Calculated properties

S2 Se4 Sn3 (space group P$\bar{3}$m1), +1.5% biaxial strain in the (0001) plane
functional: HSE12s
computed band gap: 1.51 eV

BaSrSc2Te6 (space group Cm)
functional: r²SCAN
lattice constant a: 15.81 Å
lattice constant b: 5.815 Å
lattice constant c: 8.445 Å
density: 4.737 g/cm³
mean distance to the nearest neighbour: 2.937 Å
β of the conventional cell: 102.7 °

Be1 Hg4 S4 Te1 (space group R3m)
functional: HSEsol
volume: 24.4 Å³/atom

Cd5 Mg1 Se4 Te2 (space group P31m)
functional: PET-OMat-S+D3(BJ) (machine-learned potential)
energy of formation: -0.58 eV/atom